Calculated properties

Calculations on the Σ15 (5-12)[11-2] symmetric tilt grain boundary in bcc Nb with DFT-PBEsol (remark: not checked against measurements) yield a work of separation of 3.98 J/m^2. With RPBE, we obtain for the Σ19 (32-50)[0001] symmetric tilt grain boundary in hcp Hf (remark: not checked against measurements; the work of separation may be too high; may not be converged; may depend on the cell's size) a work of separation of 3.02 J/m^2. Calculations on the Σ17 [001] symmetric tilt grain boundary on the (410) plane of rocksalt MgO with hybrid DFT (HSE06) (remark: not checked against measurements) yield a work of separation of 1.09 J/m^2. Calculations on the (212) twinning boundary in β-phase Sn with RPBE (remark: not checked against measurements; may depend on the cell's size; the boundary is a wide layer) yield a work of separation of 0.47 J/m^2.